Q: What does DFT (LDA) give for a neutral Br vacancy in a sheet of ZnBr2 (36-atom cell, Zn-rich) (remark: doubtful: it includes the strain energy of another functional's geometry)?
A: The formation enthalpy is 2.6 eV.

Q: What does optB88-vdW give for a neutral Ta vacancy (next to 1 Mo and 7 W) in Ta6W5Mo (Immm) (24-atom cell, from the pure elements) (remark: doubtful: it includes the strain energy of another functional's geometry)?
A: The formation enthalpy is 4.7 eV.

Task: estimate the DFT (PBEsol) result for the neutral O self-interstitial (O_i) in rhombohedral CoPdO3 (R-3, No. 148) (40-atom cell, chemical potentials of the pure elements).
Answer: formation enthalpy 2.3 eV

Q: What does PET-OMAD-S (machine-learned potential) give for a neutral Cu antisite on the Al site (Cu_Al) (site 1 of 3) in orthorhombic La2Ir3CuAl4 (C222, No. 21) (30-atom cell, chemical potentials of the pure elements)?
A: The formation enthalpy is 1.3 eV.

Task: estimate the hybrid DFT (HSE06) result for a neutral In-on-Ga antisite (site 1 of 4) in InGa4NAs4 (Cm) (30-atom cell, from the pure elements) (remark: doubtful: it includes the strain energy of another functional's geometry).
Answer: formation enthalpy 0.6 eV

Task: estimate the GAM result for a neutral Sn antisite on the Pb site (Sn_Pb) (site 3 of 6) in monoclinic Pb6Sn2Se7Te (Pm, No. 6) (32-atom cell, chemical potentials of the pure elements) (remark: doubtful: it includes the strain energy of another functional's geometry).
Answer: formation enthalpy 0.1 eV

Q: What does mBEEF give for a neutral Al antisite on the In site (Al_In) in tetragonal MgInAl (P4/nmm, No. 129) (54-atom cell, chemical potentials of the pure elements) (remark: doubtful: it includes the strain energy of another functional's geometry)?
A: The formation enthalpy is 0.4 eV.

Q: What does hybrid DFT (HSE06) give for a neutral O interstitial in Zr2Co2Al (P4/mbm) (30-atom cell, from the pure elements) (remark: doubtful: it includes the strain energy of another functional's geometry)?
A: The formation enthalpy is -3.3 eV.

Q: What does MACE-MPA-0+D3(BJ) (machine-learned potential) give for a neutral O vacancy (V_O) (next to 2 In) in tetragonal Ba2InO3Br (P4/nmm, No. 129) (28-atom cell, chemical potentials of the pure elements)?
A: The formation enthalpy is 4.3 eV.

Q: What does MACE-MPA-0+D3(BJ) (machine-learned potential) give for a neutral N antisite on the P site (N_P) in tetragonal Al5NP4 (I-4, No. 82) (30-atom cell, chemical potentials of the pure elements)?
A: The formation enthalpy is -0.7 eV.

Q: What does PET-MAD-S 1.6 (machine-learned potential) give for a neutral Hf antisite on the Al site (Hf_Al) in monoclinic Hf3Rh2NiInAl2 (Cm, No. 8) (27-atom cell, chemical potentials of the pure elements)?
A: The formation enthalpy is 1.2 eV.

Q: What does OFR2 give for a neutral H interstitial defect (H_i) in hexagonal Ta2WMoP4 (P-6m2, No. 187) (32-atom cell, chemical potentials of the pure elements) (remark: doubtful: it includes the strain energy of another functional's geometry)?
A: The formation enthalpy is 0.1 eV.

Task: estimate the hybrid DFT (HSE06) result for a neutral Ge vacancy (V_Ge) in rhombohedral CaAuAl4Ge2 (R-3m, No. 166) (32-atom cell, chemical potentials of the pure elements) (remark: doubtful: it includes the strain energy of another functional's geometry).
Answer: formation enthalpy 2.1 eV

Task: estimate the DFT (PBEsol) result for a neutral Sn antisite on the Si site (Sn_Si) in hexagonal Zr5Sn3Si (P63/mcm, No. 193) (36-atom cell, chemical potentials of the pure elements).
Answer: formation enthalpy 1.3 eV

Task: estimate the PET-OMat-S+D3(BJ) (machine-learned potential) result for a neutral H interstitial defect (H_i) in monoclinic BeHg3S4 (Cm, No. 8) (32-atom cell, chemical potentials of the pure elements).
Answer: formation enthalpy 0.3 eV

Task: estimate the DFT (PBEsol) result for a neutral Pt antisite on the Si site (Pt_Si) (site 2 of 3) in tetragonal La2Pt3InSi4 (P-4m2, No. 115) (30-atom cell, chemical potentials of the pure elements).
Answer: formation enthalpy 1.3 eV

Task: estimate the DFT (r2SCAN) result for a neutral In vacancy (V_In) (next to 4 As) in trigonal In2Ga2PAs3 (P3m1, No. 156) (32-atom cell, chemical potentials of the pure elements) (remark: doubtful).
Answer: formation enthalpy 3.2 eV

Q: What does rev-vdW-DF2 give for a neutral Bi vacancy (V_Bi) in cubic Hf6PtBi (Pm-3, No. 200) (32-atom cell, chemical potentials of the pure elements) (remark: doubtful: it includes the strain energy of another functional's geometry)?
A: The formation enthalpy is 3.0 eV.

Task: estimate the SevenNet-0 (machine-learned potential) result for a neutral Cs vacancy (V_Cs) in rhombohedral CsCrSe2 (R-3m, No. 166) (52-atom cell, chemical potentials of the pure elements).
Answer: formation enthalpy 1.0 eV

Q: What does SCAN+rVV10 give for a neutral Si antisite on the Rh site (Si_Rh) in tetragonal ScRhCuSi2 (I-4m2, No. 119) (25-atom cell, chemical potentials of the pure elements) (remark: doubtful: it includes the strain energy of another functional's geometry)?
A: The formation enthalpy is 2.1 eV.

Task: estimate the GAM result for a neutral Ag antisite on the Pd site (Ag_Pd) (next to 6 Ag, 4 Pd and 2 Sn) in monoclinic Pd6Ag5Sn (P2/m, No. 10) (24-atom cell, chemical potentials of the pure elements) (remark: doubtful: it includes the strain energy of another functional's geometry).
Answer: formation enthalpy 0.7 eV

Task: estimate the DFT (PBEsol) result for a neutral Ce vacancy (V_Ce) in monoclinic Sr2CeIrO6 (P21/c, No. 14) (40-atom cell, chemical potentials of the pure elements) (remark: doubtful).
Answer: formation enthalpy 8.4 eV

Task: estimate the DFT (PBEsol) result for a neutral Sr vacancy (V_Sr) (site 2 of 2) in tetragonal Sr8AuAs5 (I-4, No. 82) (28-atom cell, chemical potentials of the pure elements).
Answer: formation enthalpy 3.2 eV

Task: estimate the DFT (LDA) result for a neutral As vacancy (V_As) (site 3 of 3) in monoclinic In4Ga2As3Sb3 (Pm, No. 6) (24-atom cell, chemical potentials of the pure elements) (remark: doubtful: it includes the strain energy of another functional's geometry).
Answer: formation enthalpy 2.5 eV